Calculated properties

Compound, Symmetry, Case, Method, Calculated band gap [eV], experimental value
ScSbSTe2, Cm, "atomically thin sheet, 1 monolayer", HSEsol, 0.79, -
cassiterite (SnO2), -, -, HSE06@PBE, 2.79, "band gap = 3.6 eV (rutile, direct, low temperature)"
BiSbS3, C2/m, "atomically thin sheet, 1 monolayer", HSE06@PBE, 1.95, -
L10 PtZn, P4/mmm, -, PBE, 0.00, -
Ga5As2Sb3, R3m, "(11-20) surface, 8.4 Å film", PBEsol, 0.70, -
SnTiS2Se2, C2/m, "atomically thin sheet, 1 monolayer", PBE+rVV10L, 0.00, -
rutile HfO2, P42/mnm, "(001) surface, 4.8 Å film", HSE03, 3.63, bulk HfO2 (phase not stated): band gap = 6.07 eV
Pt2Ti2GeSi, R3m, -, optB86b-vdW, 0.90, -
IrK4O4 (100) surface, I4/m, film 11.7 angstroms in thickness, PW91, 0.26, -
W2NbTaSSe7, Pm, -, LDA, 0.00, -
ordered In0.5Ga0.5S, R3m, "atomically thin sheet, 1 monolayer", PBEsol+D3, 1.92, -
YB6, Pm-3m, "(111) surface, 9.3 Å film", LDA, 0.00, -
CdTe, -, -, PBEsol, 0.65, band gap = 1.56 eV (bulk)
Al2GaAs2P (010) surface, Cm, film 8.0 angstroms in thickness, MS2, 1.49, -
Nb3Ta3AsP5, Cm, -, PBEsol, 0.00, -
ordered Hf0.5Ti0.5O2, C2/m, -, HSE06, 4.88, "Hf0.5Ti0.5O2 (orthorhombic, Pbcn): optical gap = 3.42 eV (film, annealed, indirect allowed transition, XPS Hf:Ti 0.38:0.62, optical absorption)"